Simulation summary

Q: What does HSE06-D3(BJ)//r2SCAN+rVV10 give for the reaction La* + 3 F* + 3 Hacnac(g) → La vacancy + La(acnac)3(g) + 3 HF(g) (acnac = 4-iminopent-2-en-2-olate) at a top La atom (originally bonded to 9 F) on (0001) LaF3 surface (1.33 nm² surface cell) (remark: r2SCAN+rVV10 missed its lab check on which materials etch)?
A: The overall ΔE per removed atom is 6.19 eV.

Q: What does hybrid DFT (HSE06) give for Sc on Al's site next to Ti on Al's site in wurtzite AlN (space group P63mc) (in its lowest form at each charge) (remark: not checked against measurements)?
A: The lowest of the three principal elastic dipole components, charge +1, Fermi level pinned to the VBM (positive = lattice dilation) is 11.8 eV, the middle principal elastic dipole moment at charge +1, Fermi level at VBM (sign convention: positive expands the crystal) is 12.4 eV and the most positive principal value of the elastic dipole tensor for charge state +1, Fermi level pinned at the VBM (positive for an expansive defect) is 13.6 eV.

Q: What does HSE06-D3(BJ)//r2SCAN+rVV10 give for the ligand transfer F* + AlCl2(CH3) → Cl* + AlFCl(CH3), which hands Cl to a top Al atom (originally bonded to 4 F and 2 O) on amorphous AlOF (1.39 nm² cell) (remark: not checked against measurements; one site of one small amorphous model; the starting site has a lower form)?
A: The most strongly bound state energy found, relative to the isolated reactants is -2.06 eV and the ΔE from the most strongly bound state found to the isolated products is 2.09 eV.

Task: estimate the LAK on r2SCAN geometries result for a Ga atom (bonded to 6 O at 1.91 to 2.20 Å) in glassy Ga2O3 (defect-free quenched configuration #5) (remark: such values missed their lab check; a learned potential made the glass).
Answer: ⁷¹Ga quadrupole coupling C_Q (eQV_zz/h) -17.0 MHz

Task: estimate the TASK on r2SCAN geometries result for P-doped InAs (F-43m, 2.8×10²⁰ cm⁻³, 1.56% of As sites substituted) (neutral dopant repeated periodically, cell clamped at the dopant-free r2SCAN+rVV10 lattice, SO coupling ignored) (remark: not checked against measurements).
Answer: conduction electron group velocity as a fraction of the undoped band's at the filling level for one electron per dopant atom, corrected for folding by the dopant superlattice 1, spectral weight of the unfolded conduction band at the hypothetical EF for n = N_dopant 100 %, P-derived fraction of the conduction band (CB) at the nominal Fermi level for one electron per impurity 0.9 % and contribution of the replaced host atom to the conduction band before doping, at the Fermi level for one electron per dopant 0.7 %

Q: What does DFT (PBEsol) give for the band of the Ga-O stretch of OH bonded to Ga (mixed with the rock of CH3 bonded to Ga; the higher in wavenumber of 2 such; one mode per cell) at the reacting site before the step O-GaMe2* + H2O → O-GaMe(OH)* + CH4 (earlier: GaMe3 binds at O-H and loses Me as CH4) on a-InGaZnO4 (6.9 OH/nm²) (cell area 1.2 nm²) (remark: not checked against measurements; one small patch, and a learned potential made the glass; noisy force constants; rough, from few k-points)?
A: The in-plane infrared intensity Ix + Iy per cell is 99 km/mol.

Q: What does DFT (r2SCAN) give for carbon incorporated on the oxygen sublattice next to an interstitial sodium atom in alpha-quartz SiO2 (ground-state configuration in each charge state) (remark: not checked against measurements)?
A: The lowest of the three principal elastic dipole components, charge -1, Fermi level pinned to the VBM (positive = lattice dilation) is 2.2 eV, the middle principal elastic dipole moment at charge -1, Fermi level at VBM (sign convention: positive expands the crystal) is 5.8 eV and the most positive principal value of the elastic dipole tensor for charge state -1, Fermi level pinned at the VBM (positive for an expansive defect) is 10.9 eV.

Task: estimate the r2SCAN+rVV10 result for Pca2₁ Hf0.5Zr0.5O2 with La on 6.25% and P on 6.25% of the cation sites (fully relaxed at zero stress, one Hf14Zr14La2P2O64 special quasirandom structure, uniform switching path that exchanges the polar and spacer layers) (remark: the polar phase is strongly distorted; a more distorted form of the stress-free polar phase is lower).
Answer: transition-state cell volume normalized per cation site 34.34 Å3 and calculated Eg (at the transition state) 4.26 eV

Q: What does transition-state theory on RPBE//r2SCAN+rVV10 give for the reaction Sb(CH3)3(g) → Sb(CH3)2* + CH3* (dissociative adsorption) at the two atoms of one dimer (bare Si and bare Si) on otherwise H-covered Si(001)-2×1 (2.36 nm² cell) (remark: r2SCAN+rVV10 missed its lab check on barriers)?
A: The lg(r/s⁻¹) per vacant site for reaction from the gas phase at 400 °C and 1 Torr is -5.3, the lg(r/s⁻¹) per vacant site for reaction from the gas phase at 600 °C and 1 Torr is -3.7, the lg(r/s⁻¹) per vacant site for reaction from the gas phase at 800 °C and 1 Torr is -2.7, the lg(r/s⁻¹) per vacant site for reaction from the gas phase at 1000 °C and 1 Torr is -1.9, the log10(k/s⁻¹) from the adsorbed state at 400 °C is 3.0 and the log10(k/s⁻¹) from the adsorbed state at 600 °C is 5.2.

Q: What does DFT (r2SCAN) give for F trapped at a vacancy in Os (space group P63/mmc) (remark: not checked against measurements)?
A: The log10 of the vacancy concentration per host atom required to trap 50% of the F at 100 °C is -72.6, the log10 of the vacancy concentration per host atom required to trap 50% of the F at 400 °C is -40.6 and the log10 of the vacancy concentration per host atom required to trap 50% of the F at 800 °C is -25.7.

Q: What does r2SCAN+rVV10 give for the reaction Te-O + NH3 → Te-NH2 + H-O of one molecule with one Te-O bond in TeO2 with an amorphous structure (transition state for attack on a representative 1.99 Å Te–O bond, attacked Te coordinated by 4 O, leaving O by 2 Te at 126° to that bond) (remark: a learned potential made the glass; a higher saddle may lie on the way)?
A: The imaginary vibrational frequency with the remaining glass atoms frozen is 272 cm⁻¹, the Te–O distance for the scissile bond (attacked to departing atom) is 3.33 Å, the Te–N distance (attacked atom to the molecule's N) is 2.02 Å, the N–H distance (N from the molecule, H the transferred atom) is 1.32 Å and the distance d(O–H) between the leaving and transferred atoms is 1.16 Å.

Q: What does r2SCAN+rVV10 give for the ligand transfer F* + Ga(NMe2)3 → NMe2* + GaF(NMe2)2, which hands NMe2 to a top Al atom (originally bonded to 5 F) on 5-fold site of α-AlF3(01-12) (1.92 nm² surface cell) (remark: not checked against measurements; other bonds change too)?
A: The ΔE_rxn (separated reactants → separated products) is 0.67 eV and the energy change on desorption of the gaseous product is 3.34 eV.

Task: estimate the hybrid DFT (HSE06) result for fluorine incorporated on the oxygen sublattice next to yttrium incorporated on the zirconium sublattice in monoclinic ZrO2 (charge +1, spin 1/2, on the O site with 3 Zr at a mean 2.09 Å, about C1 symmetry, nucleus: O with 3 Zr at 2.05 to 2.18 Å, 2.82 Å from the atom with the most spin).
Answer: ¹⁷O HFC principal value Aii (lowest in magnitude) -0.03 MHz, ¹⁷O A-tensor eigenvalue of intermediate magnitude 0.29 MHz, oxygen-17 hyperfine interaction tensor eigenvalue farthest from zero -22.5 MHz and core spin-polarisation contribution to A_iso(¹⁷O) 6.31 MHz

Task: estimate the DFT (r2SCAN) result for an O atom (bonded to 1 In and 3 Zn; 2.97 Å from the defect) at interstitial H (charge -1; as H on metal; nearest metals Zn at 1.6 Å, In at 1.9 Å, Zn at 2.4 Å, Zn at 3.1 Å and Zn at 3.4 Å) in amorphous In-Zn-O with In:Zn = 1:3 (remark: such values missed their lab check; a learned potential made the glass; usually not the lowest form at this charge).
Answer: ¹⁷O quadrupole coupling C_Q (eQV_zz/h) -1.45 MHz and electric field gradient asymmetry parameter 0.81

Task: estimate the rev-vdW-DF2 result for an ordered monolayer of the thiol C6H6S (R-SH → RS* + H*, R = phenyl, H* on a surface anion) on clean rutile SnO2(110) slab (2.33 molecules per square nanometre, with 1 in the computational cell) (remark: this kind of calculation missed its lab check; sensitive to the slab's thickness).
Answer: adlayer thickness from the outermost atom of the uncoated surface to that of the adsorbates, disregarding hydrogen 3.3 Å

Task: estimate the RPBE//rev-vdW-DF2 result for the surface reaction N2O_ads → N2_ads + O_ads on Ir(111) with 2.9 × 10¹⁴ cm⁻² of preadsorbed PF3 (surface cell area 1.03 nm²) (remark: not checked against measurements).
Answer: ΔE_rxn (species adsorbed separately) -2.19 eV